We ran r2SCAN meta-GGA on a thin (10-10)-oriented layer of MgCu3Zn2 (≈11 Å thick, Cu → Pt substitution at the outermost Cu sites) and found that its N(E) within ~0.2 eV of EF is 0.307 states/eV per atom.

When the CaNiAl(010) surface (Pbcm) (7.5 Å thick film) is calculated with DFT-LDA, the N(E) within ~0.2 eV of EF is 0.446 states/eV per atom.

We ran r2SCAN+rVV10 on the Rh2Zn(001) surface (I4/mmm) (21.9 Å thick film) and found that its N(E) within ~0.2 eV of EF is 1.414 states/eV per atom.

We ran MS0 on the W4B3(010) surface (C2/m) (7.7 Å thick film) and found that its N(E) within ~0.2 eV of EF is 0.553 states/eV per atom.

When the CaAuInGa(100) surface (C2/m) (5.2 Å thick film) is calculated with r2SCAN meta-GGA, the N(E) within ~0.2 eV of EF is 0.548 states/eV per atom.

When the VRu3(0001) surface (P63/mmc) (4.2 Å thick film) is calculated with r2SCAN meta-GGA, the N(E) within ~0.2 eV of EF is 1.237 states/eV per atom.

We ran PBEsol+D3(BJ) on the Ca2Mg4Zn(0001) surface (R-3m) (7.4 Å thick film) (remark: doubtful) and found that its N(E) within ~0.2 eV of EF is 0.564 states/eV per atom.

We ran HSEsol on the Y2Rh2Zn(100) surface (C2/c) (9.5 Å thick film) and found that its N(E) within ~0.2 eV of EF is 0.472 states/eV per atom.

We ran HSE06 hybrid DFT on the BaPd2P4(100) surface (I4/mmm) (13.6 Å thick film) and found that its N(E) within ~0.2 eV of EF is 0.127 states/eV per atom.

We ran GGA-PBEsol on VTi3C3N (R3m) and found that its N(E) within ~0.2 eV of EF is 0.334 states/eV per atom, its G_VRH is 211.2 GPa, its isotropic Young's modulus in the Voigt–Reuss–Hill (VRH) scheme is 510.0 GPa, its elastic stiffness constant C11 is 564.0 GPa, its elastic stiffness constant C12 is 138.1 GPa and its elastic stiffness constant C13 is 167.7 GPa.

We ran MGGAC on a thin (11-20)-oriented layer of BaCu2Al (thickness t ≈ 13 Å (ordered-cell indices)) (remark: doubtful) and found that its N(E) within ~0.2 eV of EF is 0.681 states/eV per atom.

When the Y2PdGe(001) surface (P21/m) (14.5 Å thick film) is calculated with HSE06 hybrid DFT, the N(E) within ~0.2 eV of EF is 0.201 states/eV per atom.

We ran GGA-PBEsol on the (110) surface of RhPt3 (P4/mmm) (7.8 Å film) (remark: doubtful) and found that its N(E) within ~0.2 eV of EF is 1.807 states/eV per atom.

When CrFe2Al (P4/mmm) is calculated with GGA-PBEsol, the N(E) within ~0.2 eV of EF is 1.157 states/eV per atom, the ⟨vF⟩ is 1.923 10⁵ m/s and the maximum site-projected spin moment is 0.000 μB.

When a thin (101)-oriented layer of Zr5Ga3 (≈7 Å thick, Ga → Si substitution at the outermost Ga sites) is calculated with r2SCAN meta-GGA, the N(E) within ~0.2 eV of EF is 0.998 states/eV per atom.

We ran GGA-PBEsol on the LaRhNiAl2(100) surface (P4/nmm) (6.4 Å thick film) (remark: doubtful) and found that its N(E) within ~0.2 eV of EF is 0.793 states/eV per atom.

We ran DFT-LDA on a sheet of Hf3Te2 (I4/mmm) (2 layers) and found that its N(E) within ~0.2 eV of EF is 0.510 states/eV per atom.

When the (100) surface of U2Rh2In (P4/mbm) (11.3 Å film) is calculated with GGA-PBEsol, the N(E) within ~0.2 eV of EF is 2.253 states/eV per atom, the spin polarization near the Fermi level is 64.49 % and the maximum site-projected spin moment is 2.035 μB.

We ran TM on the Pd2AgCu3(101) surface (P4/mmm) (5.7 Å thick film) and found that its N(E) within ~0.2 eV of EF is 0.381 states/eV per atom.

We ran r2SCAN+SOC on the (100) surface of Sc2RuZn4 (P4/nmm) (13.4 Å film) and found that its N(E) within ~0.2 eV of EF is 0.263 states/eV per atom.

We ran GGA-PBEsol on the BaIn2Ga(010) surface (Amm2) (5.0 Å thick film) and found that its N(E) within ~0.2 eV of EF is 0.597 states/eV per atom.

We ran r2SCAN meta-GGA on the (10-10) surface of ZrRuAl (P-62m) (14.7 Å film) and found that its N(E) within ~0.2 eV of EF is 0.624 states/eV per atom.

We ran GGA-PBEsol on the Ba4SnP(101) surface (P4/mmm) (9.1 Å thick film) and found that its N(E) within ~0.2 eV of EF is 0.658 states/eV per atom.

We ran r2SCAN meta-GGA on ScCuIn (P-62m) and found that its N(E) within ~0.2 eV of EF is 0.359 states/eV per atom.

We ran r2SCAN meta-GGA on the MnRh3Ga2(11-20) surface (P-3m1) (4.2 Å thick film) and found that its N(E) within ~0.2 eV of EF is 0.701 states/eV per atom, its spin polarization near the Fermi level is 13.95 % and its maximum site-projected spin moment is 3.985 μB.

We ran HSE06 hybrid DFT on the HfZrMoIr(110) surface (F-43m) (9.2 Å thick film) and found that its N(E) within ~0.2 eV of EF is 0.756 states/eV per atom.

When a thin (101)-oriented layer of Hf5AlPb2 (≈7 Å thick, Pb → Bi substitution at the outermost Pb sites) is calculated with r2SCAN meta-GGA, the N(E) within ~0.2 eV of EF is 0.841 states/eV per atom.

When the RhCu5(100) surface (Cmmm) (5.5 Å thick film) is calculated with vdW-DF-C09, the N(E) within ~0.2 eV of EF is 0.760 states/eV per atom.

When the (10-10) surface of Zr3RhNi2Ga3 (P-62m) (17.9 Å film) is calculated with HSE06 hybrid DFT, the N(E) within ~0.2 eV of EF is 0.449 states/eV per atom.

When the (010) surface of TiAl5 (C2/m) (12.8 Å film) is calculated with HSE06 hybrid DFT, the N(E) within ~0.2 eV of EF is 0.396 states/eV per atom.

We ran HSE03 on a (110) film of InGaBi2 (about 13 Å thick (on the ordered crystal's own axes), with Sb for the outermost Bi) (remark: doubtful) and found that its N(E) within ~0.2 eV of EF is 0.360 states/eV per atom.

We ran TM on an ultrathin sheet of Hf3S2SeTe3 (Cm) (layer count 1) and found that its N(E) within ~0.2 eV of EF is 0.185 states/eV per atom.